At the r²SCAN level, an In atom (bonded to 6 O; to 5 O without the defect; 3.21 Å from the defect) at an O vacancy (charge 0; the missing O was bonded to 3 Ga; nearest metals Ga at 1.4 Å, Ga at 1.6 Å, Ga at 2.3 Å, In at 3.2 Å and In at 3.7 Å) in a-In-Ga-O (cation ratio In:Ga = 1:2) (remark: not checked against measurements; a learned potential made the glass; includes a lasting rearrangement of the glass; with the core hole its sign may differ) shows a ΔEB(In 1s, initial state) with respect to the pristine-film In average of -0.03 eV and an In 1s binding energy shift in the initial-state approximation, relative to the same atom without the defect of -0.28 eV. According to DD-r²SCAN, a vacancy–As defect pair (VSi–AsSi) in 4H-SiC (hexagonal and quasi-cubic Si sites, net spin 2 μB at charge +1 and 3 μB at charge 0, metastable configuration at charge +1) (remark: the same atoms are lower as another defect; may be a broken-symmetry spin state; the spin is unsure) has a (+/0) thermodynamic transition level above the valence band edge of 0.94 eV and a donor ionization energy (+/0) of 2.56 eV. According to r²SCAN+rVV10, a wurtzite Al₀.₈₆B₀.₁₄N(0001) film sandwiched between N-terminated NbN(111) electrodes under short-circuit conditions (8 cation planes thick, ordered alloy with zigzag chains of the rarer cation, rock-salt NbN strained to fit the film, single domain, at the interface that the polarization points away from) (remark: not checked against measurements; an electrode reconstructed; an interface reacted) has an interfacial separation (outermost film cations to first electrode plane) of 3.34 Å, a Δz_buckling (first electrode layer) of 0.74 Å, a QTAIM charge per unit area on the closer half of the electrode of 3.35 e/nm², a mean Bader charge q_Bader of the film's outermost N of -2.17 e and a maximum N–cation rumpling at the film's termination (positive for N outward) of 0.84 Å. At the r²SCAN level, an In atom (neighbours O at 2.06, 2.13, 2.13, 2.14 and 2.19 Å; nearest metal In at 3.13 Å; 2.26 Å from the defect) at an O vacancy (charge +2; the missing O was bonded to 2 In and 1 Ga; nearest metals Ga at 2.1 Å, In at 2.2 Å, In at 2.3 Å, In at 3.2 Å and Zn at 3.3 Å) in amorphous phase of In-Ga-Zn-O with 3:1:1 cation stoichiometry (remark: such values missed their lab check, which had only other elements; a learned potential made the glass; includes a lasting rearrangement of the glass) shows a ¹¹⁵In NQCC (C_Q) of 301 MHz and an asymmetry ηQ of the quadrupole coupling tensor of 0.54. According to r²SCAN, the 12 non-hydroxyl O atoms (those within 4 Å of the defect) at interstitial H (charge +1; as a hydroxyl; nearest metals Zn at 2.3 Å, In at 2.6 Å, In at 2.7 Å, In at 2.8 Å and In at 3.0 Å) in amorphous In-Zn oxide (In:Zn = 2:1) (remark: not checked against measurements; a learned potential made the glass; without the cell's charged background, about 0.2 eV higher per unit of positive charge) has a mean O 1s ΔBE (initial state, same atoms, defective minus defect-free) of 0.16 eV. At the DD-RSH-CAM level, Nb on Al's site in GaAlSb2 (space group P-4m2) (an ordered alloy) shows an only stable charge state q of 0.00 e. According to HSE06 on r²SCAN geometries, an O atom (bonded to 2 In and 2 Ga; 3.59 Å from the defect) at interstitial H (charge +1; as a hydroxyl; nearest metals Ga at 2.5 Å, In at 2.7 Å, Zn at 2.8 Å, Ga at 3.1 Å and In at 3.1 Å) in amorphous phase of In-Ga-Zn-O with 3:2:1 cation stoichiometry (remark: such values missed their lab check; a learned potential made the glass; includes a lasting rearrangement of the glass) has a ¹⁷O NMR quadrupolar coupling parameter C_Q of 3.56 MHz. At the r²SCAN on r²SCAN+rVV10 geometries level, an F atom (bonded to W; F-W 1.83 Å) of intact adsorbed WF6 on F-covered AlN(0001) (3 F per 4 topmost Al) (coverage = 1.00/nm2) (remark: the slab has an unscreened polarization field; a bond of the surface opens) shows a Bader effective charge of fluorine in the ground state of -0.52 e.